r2SCAN+D3(BJ) predicts that C4H12Si (Pnma, no. 62) (under 4 GPa pressure) has a m_e* of 0.60 m₀. r²SCAN gives BaLaO6RuSr (F-43m, no. 216) (remark: not the ground state) a m_e* of 0.79 m₀. PBEsol predicts that Mg8O16Si3Ti (Pm, no. 6) has a m_e* of 0.61 m₀. HSE06 gives Li2MgPbS4 (I-42m, no. 121) a m_e* of 0.37 m₀. M11-L predicts that AlAsSe (P2_1/m, no. 11) has a m_e* of 0.33 m₀. r²SCAN gives Cu2O4Sr (I4_1/a, no. 88) (shear strain of +1.2% between the [110] and [001] directions) (remark: doubtful: two programs disagree under PBEsol) a m_e* of 5.91 m₀. PBEsol gives In2SSe (P2/m, no. 10) (remark: doubtful) a m_e* of 0.28 m₀. MS1 gives C5H5N3Te (P-1, no. 2) a m_e* of 1.54 m₀.